Simulation summary

| crystal | space group | case | method | remark | result |
|---|---|---|---|---|---|
| Ru6AgNi | P-6m2 | on the lattice of Co6AgNi | vdW-DF-C09 | - | average DOS within approximately ±0.2 eV of the Fermi level 1.193 states/eV per atom |
| V2Se5 | No. 139 | at 4 GPa | PBE | doubtful: the k-mesh, or the interpolation on it, may be too coarse | average DOS within approximately ±0.2 eV of the Fermi level 0.712 states/eV per atom |
| HfPbTe2Se2 | - | free-standing 2D crystal | PBEsol | - | average DOS within approximately ±0.2 eV of the Fermi level 0.365 states/eV per atom |
| Fe2Co3Pt3 | No. 99 | - | PBE | - | average DOS within approximately ±0.2 eV of the Fermi level 0.783 states/eV per atom; spin polarization P close to the Fermi level -39.49 %; largest single-site spin moment (m_max) 2.876 μ_B |
| AgIn4AuSn4 | No. 5 | +0.8% biaxial strain in the (010) plane | PBEsol | doubtful | average DOS within approximately ±0.2 eV of the Fermi level 0.461 states/eV per atom; strain energy per atom 0.586 meV per atom |
| TiTaCAl | R3m | +1.5% uniaxial strain along [11-20] | PBE | - | average DOS within approximately ±0.2 eV of the Fermi level 0.345 states/eV per atom; mean magnitude of the group velocity on the Fermi surface 3.541 10⁵ m/s; strain energy per atom 2.796 meV per atom; uniaxial stress σ (positive in tension) 3.937 GPa |
| ordered Ta0.5Nb0.5MoP2 | No. 38 | +3% biaxial strain in the (001) plane | rSCAN | - | average DOS within approximately ±0.2 eV of the Fermi level 0.500 states/eV per atom |
| LuPd2Si2 | No. 139 | - | r2SCAN | - | average DOS within approximately ±0.2 eV of the Fermi level 0.460 states/eV per atom |